* W<sub>2</sub>TiVO<sub>8</sub> [Immm]: PET-OMat-S (machine-learned potential) (remark: not the ground state; doubtful: it relaxed to a cell whose proportions differ from the given one's by over 8%) lowest optical phonon at the zone centre (negative if imaginary) 110.6 cm⁻¹
* MgC<sub>2</sub> [C2/c]: RPBE lowest optical phonon at the zone centre (negative if imaginary) 102.1 cm⁻¹
* NbP [I41md], -0.75% biaxial strain in the (100) plane: DFT (PBEsol) lowest optical phonon at the zone centre (negative if imaginary) 186.3 cm⁻¹
* LiRuCd<sub>2</sub> [Fm-3m], in the LiRuIn<sub>2</sub> lattice: PET-OMat-S (machine-learned potential) lowest optical phonon at the zone centre (negative if imaginary) 124.7 cm⁻¹
* TaNbSb2 [Imm2]: PET-MAD-S 1.6 (machine-learned potential) lowest optical phonon at the zone centre (negative if imaginary) 101.4 cm⁻¹
* ordered Ga<sub>0.8</sub>Al<sub>0.2</sub>As [I-4]: GFN1-xTB (tight binding) lowest optical phonon at the zone centre (negative if imaginary) 72.93 cm⁻¹
* ordered W<sub>0.5</sub>Mo<sub>0.5</sub>N [P-3m1]: PET-OMAD-S (machine-learned potential) lowest optical phonon at the zone centre (negative if imaginary) 153.3 cm⁻¹
* TiN, +2% biaxial strain in (001), no Poisson relaxation: DFT (PBEsol) lowest optical phonon at the zone centre (negative if imaginary) 472.3 cm⁻¹
* ScIn<sub>2</sub>GaO<sub>6</sub> [P-6m2]: DFT (PBE) lowest optical phonon at the zone centre (negative if imaginary) 75.25 cm⁻¹, mean electronic relative permittivity 4.675, long-wavelength refractive index (mean over directions) 2.162
* BaCd<sub>2</sub>PSb [P3m1]: MACE-MPA-0 (machine-learned potential) lowest optical phonon at the zone centre (negative if imaginary) 58.49 cm⁻¹
* Ag<sub>5</sub>NiSn<sub>2</sub> [Pmmn]: DFT (PBEsol) lowest optical phonon at the zone centre (negative if imaginary) 36.70 cm⁻¹
* ordered Ge<sub>0.75</sub>Si<sub>0.25</sub> [P3m1]: DFT (PBEsol) lowest optical phonon at the zone centre (negative if imaginary) 49.37 cm⁻¹
* HgZnSTe [R3m], at 6 GPa: PET-MAD-S 1.6 (machine-learned potential) lowest optical phonon at the zone centre (negative if imaginary) 31.18 cm⁻¹
* SrHgPBr [Pmm2], +2% uniaxial strain along [010], other dimensions held: PBE+D3(BJ) lowest optical phonon at the zone centre (negative if imaginary) 38.76 cm⁻¹
* CSi<sub>3</sub> [P-4m2]: PET-OMAD-S (machine-learned potential) lowest optical phonon at the zone centre (negative if imaginary) 208.3 cm⁻¹
* Sb<sub>2</sub>Se<sub>2</sub>Te [R3m], +2% (0001) biaxial strain: PET-OMat-S+D3(BJ) (machine-learned potential) lowest optical phonon at the zone centre (negative if imaginary) 50.80 cm⁻¹
* ordered Sc<sub>0.5</sub>In<sub>0.5</sub>N [P4/mmm]: DFT (PBEsol) lowest optical phonon at the zone centre (negative if imaginary) 151.6 cm⁻¹
* ThB<sub>6</sub> [Pm-3m], +0.8% (001) biaxial strain: r2SCAN meta-GGA lowest optical phonon at the zone centre (negative if imaginary) 171.5 cm⁻¹
* L12 TaIr3 [Pm-3m], +2.25% biaxial strain in the (001) plane: vdW-DF-C09 lowest optical phonon at the zone centre (negative if imaginary) 111.0 cm⁻¹
* ordered ZnSe<sub>0.5</sub>Te<sub>0.5</sub> [P3m1], +1.5% biaxial strain in (11-20), no Poisson relaxation: PET-OMat-S (machine-learned potential) lowest optical phonon at the zone centre (negative if imaginary) 44.68 cm⁻¹
* MoS<sub>2</sub>, atomically thin sheet, isotropic in-plane strain of +2.4%: REBO (force field) lowest optical phonon at the zone centre (negative if imaginary) 280.4 cm⁻¹
* SnO, sheet: MACE-MPA-0 (machine-learned potential) lowest optical phonon at the zone centre (negative if imaginary) 78.00 cm⁻¹
* Co [Fd-3m]: CHGNet 0.3.0 (machine-learned potential) lowest optical phonon at the zone centre (negative if imaginary) -171.7 cm⁻¹
* cubic TiAl<sub>3</sub>: DFT (PBEsol) lowest optical phonon at the zone centre (negative if imaginary) 262.2 cm⁻¹
* CsICl<sub>2</sub> [R-3m], [0001], [1-100] shear strain component = +3%: MACE-MPA-0 (machine-learned potential) lowest optical phonon at the zone centre (negative if imaginary) 28.08 cm⁻¹
* TiSiO<sub>4</sub> [Fmmm]: SevenNet-0 (machine-learned potential) lowest optical phonon at the zone centre (negative if imaginary) -82.37 cm⁻¹
* monoclinic InSe [C2/m], +2.25% uniaxial strain along [010], other dimensions held: PBE+D3(BJ) lowest optical phonon at the zone centre (negative if imaginary) 52.30 cm⁻¹
* ordered W<sub>0.5</sub>Mo<sub>0.5</sub>O<sub>3</sub> [P4mm], pressure: 6 GPa: PET-MAD-S 1.6 (machine-learned potential) lowest optical phonon at the zone centre (negative if imaginary) -167.5 cm⁻¹
* SbTe2I [Pmma]: PET-MAD-S 1.6 (machine-learned potential) lowest optical phonon at the zone centre (negative if imaginary) 14.90 cm⁻¹
* ordered In<sub>0.5</sub>Ga<sub>0.5</sub>P [P3m1], +4.5% (0001) biaxial strain: r2SCAN meta-GGA lowest optical phonon at the zone centre (negative if imaginary) 49.58 cm⁻¹
* MgCdPI [P3m1], +1% biaxial strain in the (0001) plane: PBE+D3(BJ) lowest optical phonon at the zone centre (negative if imaginary) 33.76 cm⁻¹
* GaAl3N4 [Pm], +2% biaxial strain in the (010) plane: r2SCAN meta-GGA lowest optical phonon at the zone centre (negative if imaginary) 178.1 cm⁻¹, mean electronic relative permittivity 4.545, long-wavelength refractive index (mean over directions) 2.132